According to r2SCAN+U shifted to the HSE06 gap, Na2NiVF7 (#74) has a refractive index at 589 nm (along a) of 1.47, a refractive index at 589 nm (along b) of 1.47 and a refractive index at 589 nm (along c) of 1.46.
At the r2SCAN shifted to the HSE06 gap level, NaRhF4 (#14) shows a refractive index at 589 nm (at 3° from a) of 1.71, a refractive index at 589 nm (along b) of 1.73 and a refractive index at 589 nm (nearly perpendicular to the ab plane) of 1.82.
According to r2SCAN+rVV10 shifted to the HSE06 gap, K2PdBr4Cl2 (#12) has a refractive index at 589 nm (nearly perpendicular to the bc plane) of 2.55, a refractive index at 589 nm (at 7° from c) of 2.97 and a refractive index at 589 nm (along b) of 3.19.
At the r2SCAN shifted to the HSE06 gap level, MgPa2O6 (Pnnm) shows a refractive index at 589 nm (along a) of 1.97, a refractive index at 589 nm (along b) of 2.03 and a refractive index at 589 nm (along c) of 2.02.
At the r2SCAN+rVV10 shifted to the HSE06 gap level, C7H17Cl3NOTa (#2) shows a refractive index at 589 nm (at 12° from c) of 1.69, a refractive index at 589 nm (at 6° from a) of 1.76 and a refractive index at 589 nm (at 18° from b) of 1.78.
At the r2SCAN shifted to the HSE06 gap level, KLuO2 (#166) shows a refractive index at 589 nm (across c) of 1.88 and a refractive index at 589 nm (along c) of 1.81.
According to r2SCAN+rVV10 shifted to the HSE06 gap, SrYBr5 (#11) has a refractive index at 589 nm (at 32° from a) of 1.92, a refractive index at 589 nm (along b) of 1.93 and a refractive index at 589 nm (at 31° from c) of 1.95.
According to r2SCAN+rVV10 shifted to the HSE06 gap, FrHgPo (Immm) has a refractive index at 589 nm (along a) of 3.20, a refractive index at 589 nm (along b) of 2.45 and a refractive index at 589 nm (along c) of 2.84.
At the r2SCAN shifted to the HSE06 gap + SOC level, Bi4Sb2S9 (#15) shows a refractive index at 589 nm (nearly perpendicular to the bc plane) of 4.04, a refractive index at 589 nm (at 8° from c) of 4.36 and a refractive index at 589 nm (along b) of 4.66.
At the r2SCAN+rVV10 shifted to the HSE06 gap level, C6Br2F4 (#14) shows a refractive index at 589 nm (at 43° from c) of 1.65, a refractive index at 589 nm (along b) of 1.83 and a refractive index at 589 nm (at 38° from a) of 1.90.
According to r2SCAN+rVV10 shifted to the HSE06 gap, CsAuTe (Pmma) has a refractive index at 589 nm (along a) of 3.22, a refractive index at 589 nm (along b) of 2.16 and a refractive index at 589 nm (along c) of 2.92.
According to r2SCAN+rVV10 shifted to the HSE06 gap, NaAgSr2Cl6 (R3) has a refractive index at 589 nm (across c) of 1.70 and a refractive index at 589 nm (along c) of 1.69.
According to r2SCAN+rVV10 shifted to the HSE06 gap, C15H23AlSi (P-1) has a refractive index at 589 nm (at 38° from a) of 1.66, a refractive index at 589 nm (at 14° from b) of 1.79 and a refractive index at 589 nm (at 22° from c) of 1.94.
According to r2SCAN shifted to the HSE06 gap + SOC, Pb(SH)2 (#6) has a refractive index at 589 nm (perpendicular to the ab plane) of 2.60, a refractive index at 589 nm (along a) of 3.24 and a refractive index at 589 nm (along b) of 3.31.
According to r2SCAN+rVV10 shifted to the HSE06 gap, CoAu3(NH3)6(CN)6·2H2O (#2) has a refractive index at 589 nm (at 22° from b) of 1.84, a refractive index at 589 nm (at 42° from a) of 1.86 and a refractive index at 589 nm (at 38° from c) of 1.93.
At the r2SCAN shifted to the HSE06 gap level, Eu(OH)F (#12) shows a refractive index at 589 nm (at 33° from a) of 2.01, a refractive index at 589 nm (at 48° from c) of 2.21 and a refractive index at 589 nm (along b) of 2.21.